First-principles data

DFT (LDA) gives polar orthorhombic (Pca21) HfO2 with Nd on 12.5% of the cation sites and compensating vacancies on 3.12% of the O sites (stress-free, one quasi-random Hf28Nd4O62 cell, single domain, axis 1 the long one and 3 along the polarization as counted from fluorite) (remark: not checked against measurements; the polar phase is strongly distorted) a piezoelectric constant e33 of -0.31 C/m², a piezoelectric constant e31 of 0.10 C/m², a piezoelectric constant e32 of -0.42 C/m², a piezoelectric constant e15 of 0.31 C/m² and a piezoelectric constant e24 of 0.75 C/m². DFT-PBEsol predicts that wurtzite GaN doped with 8.33% Lu on the cation sites ((0001)-oriented film at +1% biaxial strain, single Ga44Lu4N48 special quasirandom structure, monodomain) (remark: not checked against measurements) has a piezoelectric constant e33 of 1.17 C/m², a piezoelectric constant e31 of -0.39 C/m², a piezoelectric constant e15 of -0.23 C/m² and a piezoelectric constant e31,f of a clamped film of -0.77 C/m². DFT (r2SCAN) predicts that (Mg, Si)-codoped w-GaN with Mg on 25% and Si on 25% of cation sites (stress-free, Ga24Mg12Si12N48 SQS supercell, one configuration, monodomain) (remark: not checked against measurements) has a piezoelectric constant e33 of 1.03 C/m², a piezoelectric constant e31 of -0.42 C/m², a piezoelectric constant e15 of -0.25 C/m² and a piezoelectric constant e31,f of a clamped film of -0.71 C/m². hybrid DFT (HSE06) gives (Li, In)-codoped w-ZnO with Li on 25% and In on 25% of cation sites (stress-free, Zn24Li12In12O48 SQS supercell, one configuration, monodomain) (remark: not checked against measurements) a piezoelectric constant e33 of 1.83 C/m², a piezoelectric constant e31 of -0.53 C/m², a piezoelectric constant e15 of -0.51 C/m² and a piezoelectric constant e31,f of a clamped film of -1.73 C/m². DFT (r2SCAN) predicts that wurtzite AlN doped with 25% Er on the cation sites (stress-free, Al36Er12N48 SQS supercell, one configuration, monodomain) (remark: not checked against measurements) has a piezoelectric constant e33 of 1.87 C/m², a piezoelectric constant e31 of -0.71 C/m², a piezoelectric constant e15 of -0.35 C/m² and a piezoelectric constant e31,f of a clamped film of -1.55 C/m². r2SCAN+rVV10 gives wurtzite Al0.67Sc0.33N doped with 16.7% Ga on the cation sites ((0001)-oriented film at 0% biaxial strain, single Al24Sc16Ga8N48 special quasirandom structure, monodomain) (remark: not checked against measurements) a piezoelectric constant e33 of 2.34 C/m², a piezoelectric constant e31 of -0.71 C/m², a piezoelectric constant e15 of -0.25 C/m² and a piezoelectric constant e31,f of a clamped film of -2.13 C/m². DFT-PBEsol predicts that polar orthorhombic (Pca21) HfO2 with Al on 6.25% of the cation sites and Ta on 6.25% of the cation sites (stress-free, one Hf28Al2Ta2O64 SQS, monodomain, 1 = long axis, 3 = polarization direction with fluorite as the nonpolar reference) (remark: not checked against measurements) has a piezoelectric constant e33 of -1.51 C/m², a piezoelectric constant e31 of -2.27 C/m², a piezoelectric constant e32 of -1.60 C/m², a piezoelectric constant e15 of -0.39 C/m² and a piezoelectric constant e24 of 0.72 C/m². DFT (LDA) predicts that wurtzite ZnO doped with 33.3% Mg on the cation sites ((0001)-oriented film at -2% biaxial strain, single Zn32Mg16O48 special quasirandom structure, monodomain) (remark: not checked against measurements) has a piezoelectric constant e33 of 1.16 C/m², a piezoelectric constant e31 of -0.76 C/m², a piezoelectric constant e15 of -0.60 C/m² and a piezoelectric constant e31,f of a clamped film of -1.32 C/m².